Computed values

Formula & Space group & System & Method & Remark & Result \\
\hline
rock salt AlN with Zn on 25% of the cation sites and V on 12.5% of the cation sites & - & stress-free, one quasi-random Al30Zn12V6N48 cell & DFT (LDA) & not checked against measurements & lattice constant a 4.094 Å \\
amorphous In-Ga-Zn-O (In:Ga:Zn = 1:3:6) & - & O atom (bonded to 2 Ga and 1 Zn at 1.84 to 1.95 Å), quenched, defect-free, sample ID 2 & DFT (r2SCAN) & such values missed their lab check; a learned potential made the glass & quadrupole coupling C_Q of ¹⁷O 4.78 MHz; field-gradient asymmetry η 0.34 \\
free-standing (101) slab of tetragonal (P42/nmc) HfO2 with 5 cation layers & - & Miller indices referred to a 3.6 × 3.6 × 5.2 Å cell, 6 H2O adsorbed per 45 Å² surface cell on each side & r2SCAN+rVV10 & not checked against measurements & mean bond length of O bound to 3 cations (at the surface) 2.08 Å; mean Bader charge of O bound to 3 cations (at the surface) -1.29 e; mean bond length of O bound to 4 cations (at the surface) 2.23 Å; mean Bader charge of O bound to 4 cations (at the surface) -1.33 e; mean bond length of OH bound to 1 cation (at the surface) 2.11 Å; mean Bader charge of OH bound to 1 cation (at the surface) -0.69 e \\
the gas-phase dissociative ionization e⁻ + n-C5H12 → nBu + CH3⁺ + 2 e⁻ & - & parent molecule: pentane & CCSD(T)//ωB97X-D3(BJ) & - & thermochemical threshold energy at 0 K 13.57 eV \\
ordinary oxygen site in the vicinity of the interface of amorphous HfO2 on amorphous In3GaZn2O8 & - & 1.7 Å into the amorphous In3GaZn2O8 from interface 1, total charge +1, reaction: O-H → H on another O, sought towards the channel's middle & DFT (r2SCAN) & one path at one site in one model; not checked against measurements & forward barrier 0.79 eV \\
hydroxylated α-Al2O3(0001) surface with 15.3 bridging OH groups per nm² & - & surface O atom (bonded to H and 2 Al, and to C of the adsorbate; donating 2 H bonds to O; 0.1 Å above the adsorbate-free surface's top heavy atom) beside intact adsorbed CF2, at a coverage of 0.73/nm² & PBEsol ΔSCF on r2SCAN+rVV10 geometries & its lab check passed, but had no case like this & core-level O 1s binding energy (from the vacuum level of the adsorbate-free surface, calibrated to one measured line) 537.18 eV; core-level O 1s binding-energy shift (relative to the substrate's own line) 2.84 eV \\
SiH3Cl adsorbed on the clean anatase TiO2(101) surface & - & undissociated, 0.86 molecules/nm² & rev-vdW-DF2//r2SCAN+rVV10 & not checked against measurements; at best metastable, as a reacted form is lower in r2SCAN+rVV10 & adsorption energy (negative if bound) -0.46 eV \\
gaseous FeBr(CO)3 & - & name: bromotricarbonyliron & ωB97X-D3(BJ) & a ground state's spin is unsure & Fe-Br distance 2.362 Å; shortest Fe-C distance (center to ligand) 1.793 Å; longest Fe-C distance (center to ligand) 1.866 Å; smallest Br-Fe-C angle 86 degrees; largest Br-Fe-C angle 180 degrees; smallest C-Fe-C angle 94 degrees \\
bare Cu(111) & - & reaction [C6H13S]* + HfCl4 → Cl* + [C6H13S]HfCl3 at a full inhibitor layer of hexanethiol (bound by HexSH → C6H13S* + ½ H2; 6.1 per nm²), less one molecule per cell,, 1.48 nm² cell & r2SCAN+rVV10 & not checked against measurements; from a constrained structure, not a true saddle; the products lie above the transition state; the top may be a constrained point on the way into the layer & transition-state energy (relative to the separated reactants) 0.50 eV \\
a-InGaO (In:Ga = 3:1) & - & O atom (of those within 4 Å) whose 1s level changes most at an O vacancy (charge +2) & r2SCAN with half a core hole & such values missed their lab check; a learned potential made the glass; some sites include a lasting rearrangement of the glass & shift of the onset of the O K-edge absorption (relative to the same atom without the defect, mean over the 5 sites where it's bonded to 2 In and 1 Ga) -0.22 eV; shift of the onset of the O K-edge absorption (relative to the same atom without the defect, mean over the 4 sites where it's bonded to 3 In and 1 Ga) -0.06 eV; shift of the onset of the O K-edge absorption (relative to the same atom without the defect, mean over the 4 sites where it's bonded to 4 In) -0.16 eV; shift of the centroid of the O K-edge absorption (relative to the same atom without the defect, mean over 16 sites) -0.12 eV; shift of the centroid of the O K-edge absorption (relative to the same atom without the defect, lowest of 16 sites) -0.45 eV; shift of the centroid of the O K-edge absorption (relative to the same atom without the defect, highest of 16 sites) 0.35 eV \\
the aqueous cleavage of the Ga-O bond of Ga(OH)2(H2O)-OSi(OH)3 (a cluster model of a silicate of Ga) by OH⁻ & - & 3 further explicit waters, etchant at 1 mol/L, hydrolysis & ωB97M-V/SMD//B3LYP-D4 & this method missed its lab check; includes the metal's uptake of water; the metal may hold too few waters; forms with a further bridge, which can be much lower, were left out & electronic energy of the reactant complex relative to the separated reactants -161.6 kJ/mol; electronic energy of the transition state relative to the separated reactants (Ga-O breaks and 2 H transfers) -73.1 kJ/mol; electronic energy of the product complex relative to the separated reactants -139.0 kJ/mol \\
diamond (C) & - & Mo substitutional, charge state +1, 1 unpaired electron, free-carrier scattering neglected, defect concentration 1 × 10²⁰ cm⁻³ & HSE06 (partly with r2SCAN force constants) + T-matrix and Boltzmann transport & the same calculation in r2SCAN missed its lab check on dopants that give free carriers; leaves out scattering by the defect's spin or reorientation; rough, as its electronic state depends on the k-points & lattice thermal conductivity at 300 K (free paths limited by boundaries to 20 nm) 60.2 W/(m K); lattice thermal conductivity at 300 K (free paths limited by boundaries to 100 nm) 149 W/(m K); lattice thermal conductivity at 300 K (free paths limited by boundaries to 1000 nm) 248 W/(m K) \\
wurtzite GaN & - & Ti_i diffusion, path: the lowest for long-range travel within one plane, charge +3 & DFT-PBEsol & the supercell may bias an open shell's anisotropy; not checked against measurements & slope of the migration barrier with tensile biaxial strain in the (001) plane -34 meV/%; slope of the migration barrier with tensile strain under uniaxial stress along [100] (minimum over orientations) -93 meV/%; slope of the migration barrier with tensile strain under uniaxial stress along [100] (maximum over orientations) 54 meV/% \\
adlayer of tmeda on Ni(111) & - & 0.85 nm² cell, tmeda: tetramethylethylenediamine & rev-vdW-DF2 & - & work function (1.2 per nm²) 3.28 eV; mean Bader charge per adsorbate (1.2 per nm²) 0.08 e; work function (2.4 per nm²) 3.18 eV; mean Bader charge per adsorbate (2.4 per nm²) 0.01 e \\
Pca2₁ Hf0.5Zr0.5O2 with 6.25% La on cation sites, compensated by vacancies on 1.56% of O sites & - & (111) film, equibiaxial strain +2%, one SQS realization, cell contents Hf15Zr15La2O63 & r2SCAN+rVV10 & - & mean Bader charge of La 2.15 e; mean Bader charge of Hf 2.73 e; mean Bader charge of Zr 2.68 e; mean Bader charge of O -1.36 e \\
P21/c monoclinic Hf0.5Zr0.5O2 with cation-site Y (6.25%) and anion-site F (3.12%) & - & fully relaxed, single Hf15Zr15Y2O62F2 SQS & DFT (LDA) & not checked against measurements & shortest edge of the pseudocubic cell 5.097 Å; middle edge of the pseudocubic cell 5.171 Å; longest edge of the pseudocubic cell 5.248 Å \\
aqueous cleavage of the B-O bond of B(OH)2-OPO(OH)2 (a cluster model of borophosphosilicate glass) by water & - & 3 additional explicit water molecules, pure water, associative mechanism & PBE0-D3(BJ)/SMD//B3LYP-D4 & this method missed its lab check & Gibbs energy of the reactant complex relative to the separated reactants (25 °C) -20.8 kJ/mol; Gibbs energy of the first transition state relative to the separated reactants (B-O forms, 25 °C) 9.2 kJ/mol; Gibbs energy of the first intermediate relative to the separated reactants (adduct, 25 °C) -3.8 kJ/mol; Gibbs energy of the second intermediate relative to the separated reactants (adduct, 25 °C) -7.0 kJ/mol; Gibbs energy of the third transition state relative to the separated reactants (B-O breaks, 25 °C) 3.1 kJ/mol; Gibbs energy of the product complex relative to the separated reactants (25 °C) -35.6 kJ/mol \\
gaseous Zr(SiCl3)Cl3 & - & name: trichloro(trichlorosilyl)zirconium & ωB97X-D3(BJ) & - & Zr-Si distance 2.679 Å; Zr-Cl distance (center to ligand) 2.307 Å; smallest Cl-Zr-Cl angle 115 degrees; largest Cl-Zr-Cl angle 116 degrees; smallest Cl-Zr-Si angle 102 degrees; largest Cl-Zr-Si angle 103 degrees \\
rutile-type TiO2 with 1 substitutional Al on the Ti sublattice and 1 interstitial H per 8-formula-unit cell & - & most stable ordering in the search, (001) layer under -2% equibiaxial strain, P1 phase, a ≤ b along the ideal rutile axes & PBEsol on r2SCAN+rVV10 geometries & not checked against measurements & mean Born effective charge of Al along a 3.61 e; mean Born effective charge of Al along b 3.55 e; mean Born effective charge of Al along c 3.87 e; mean Born effective charge of Ti along a 5.90 e; mean Born effective charge of Ti along b 6.09 e; mean Born effective charge of Ti along c 6.91 e \\
MoCl4* + Si* → MoCl3* + SiCl* step on the (321) surface of Mo & - & - & optB88-vdW//rev-vdW-DF2 & the same calculation in rev-vdW-DF2 missed its lab check; close to its periodic image, so may depend on the cell's size; a reactant or product has no intact minimum & activation barrier from the separately adsorbed reactants 1.43 eV \\
a-In2O3:H_i & - & realization no. 6 of the 180-atom cell, electron chemical potential at the CBM, atomic reference ½H2 & HISS & a learned potential made the glass; not checked against measurements & formation energy at the most stable site (charge +1) -1.19 eV; formation energy at the most stable site (charge -1, counting only the hydride at -1) 0.47 eV \\
isolated neutral Zr–Nb diatomic system & - & lowest-energy state found, with respect to the isolated atoms & scalar-relativistic PBE0 & not checked against measurements & interaction energy (1.3 Å apart) 42.62 eV; interaction energy (1.4 Å apart) 24.37 eV; interaction energy (1.5 Å apart) 12.84 eV; interaction energy (1.6 Å apart) 5.730 eV; interaction energy (1.8 Å apart) -1.116 eV; interaction energy (2 Å apart) -3.026 eV \\
beta-Ga2O3 & C2/m, #12 & Si–C defect pair (Si_Ga–C_O), global-minimum configuration found for each charge state & hybrid DFT (HSE06) & the pair may not be bound; not checked against measurements & lowest principal value of the elastic dipole (positive if it expands the crystal) (charge +1, Fermi level at the valence band top) -12.7 eV; middle principal value of the elastic dipole (positive if it expands the crystal) (charge +1, Fermi level at the valence band top) 4.4 eV; highest principal value of the elastic dipole (positive if it expands the crystal) (charge +1, Fermi level at the valence band top) 5.6 eV \\
saddle point for the gas-phase RuOF4 + HCl → Ru(OH)ClF4 addition & - & reaction path with 2S+1 = 1 & ωB97X-D3(BJ) & a structure keeps a stray imaginary mode; spin-contaminated & magnitude of the imaginary frequency 1200 cm-1; total Hirshfeld charge on the first reactant's atoms -0.04 e; magnitude of the net spin population on the first reactant's atoms 0.00 \\
antiparallel SnS2/H-MoTe2 heterobilayer with AbA BaC stacking (SnS2 on top) & - & bottom-up stacking notation, uppercase anions, strained into a commensurate 1×1 cell & optB86b-vdW & not checked against measurements; rough, as the gap is nearly or fully closed; sensitive to the choice of valence shells & interlayer spacing between the facing atomic planes 3.133 Å \\
gaseous chloromethane (CH3Cl) & - & Cl atom (bonded to C), molecule in vacuo & r2SCAN ΔSCF on r2SCAN+rVV10 geometries & - & core-level Cl 2p3/2 binding energy (from the vacuum level, calibrated to one measured line) 206.25 eV; core-level Cl 2p3/2 binding-energy shift (relative to Cl bonded to H in gaseous HCl) -1.14 eV; initial-state part of the Cl 2p3/2 shift (relative to Cl bonded to H in gaseous HCl) -0.55 eV; final-state (screening) part of the Cl 2p3/2 shift (relative to Cl bonded to H in gaseous HCl) -0.59 eV \\
loss of one H atom from adsorbed SiH2F to the Co/Si-terminated CoSi(100) surface, leaving SiHF* and H* & - & - & optB88-vdW//rev-vdW-DF2 & the same calculation in rev-vdW-DF2 missed its lab check & activation barrier from the adsorbed reactant 0.33 eV \\
bare NiAl(110) surface & - & surface Ni atom (bonded to 6 Al and 4 Ni, and to C of the adsorbate; level with the adsorbate-free surface's top heavy atom; Ni-Al 2.47 to 2.56 Å, Ni-Ni 2.83 to 2.92 Å, Ni-adsorbate C 1.94 Å) beside reacted W(CO)6 (split into C5O5W (on Al and Ni) and CO (on Ni)), at a coverage of 1.08/nm² & r2SCAN ΔSCF on r2SCAN+rVV10 geometries & its lab check passed, but had no case like this; other products may be lower & core-level Ni 2p3/2 binding energy (from the Fermi level, calibrated to one measured line) 853.21 eV; core-level Ni 2p3/2 binding-energy shift (relative to the substrate's own line) 0.34 eV; initial-state part of the Ni 2p3/2 shift (relative to the substrate's own line) 0.25 eV; final-state (screening) part of the Ni 2p3/2 shift (relative to the substrate's own line) 0.09 eV \\
amorphous In-Ga-Zn oxide (In:Ga:Zn = 10:1:1) & - & O atom (neighbours Ga at 1.85 Å (which has 5 O), In at 2.13 Å (5 O), In at 2.20 Å (5 O), In at 2.21 Å (6 O); 2.43 Å from the defect) at interstitial H (charge -1; as H on metal; nearest metals In at 2.0 Å, In at 2.0 Å, In at 2.5 Å, In at 3.0 Å and Zn at 3.1 Å) & DFT (r2SCAN) & not checked against measurements; a learned potential made the glass; usually not the lowest form at this charge; without the cell's charged background, about 0.2 eV higher per unit of positive charge; with the core hole its sign may differ & initial-state O 1s binding-energy shift (relative to its element's mean in the defect-free film) -0.20 eV; initial-state O 1s binding-energy shift (relative to the same atom without the defect) -0.42 eV \\
amorphous Ga-Zn oxide (Ga:Zn = 5:1) & - & O atom (neighbours Ga at 1.85 Å (which has 3 O), Ga at 1.85 Å (4 O), Zn at 1.94 Å (3 O); 2.44 Å from the defect) at an O vacancy (charge +1; the missing O was bonded to 3 Ga and 1 Zn; nearest metals Ga at 1.6 Å, Zn at 2.2 Å, Ga at 2.5 Å, Ga at 2.5 Å and Ga at 3.2 Å) & DFT (r2SCAN) & a learned potential made the glass; this form is never the stable one in HSE06 & net s spin on the atom (in its PAW sphere) 0.009 electrons; net p spin on the atom (in its PAW sphere) 0.055 electrons \\
the reaction RuO2* → RuO* + O* on Al-terminated RuAl(100) & - & - & optB88-vdW//rev-vdW-DF2 & this method puts whole depositions too far uphill & reaction energy (each species adsorbed separately) -0.05 eV \\
ligand-dissociation step Ru(cyclo[CCHCHCHCH])* ⟶ Ru* + cyclo[CCHCHCHCH]* at the Ru(10-11) surface & - & - & RPBE//rev-vdW-DF2 & - & activation barrier from the adsorbed reactant 0.68 eV \\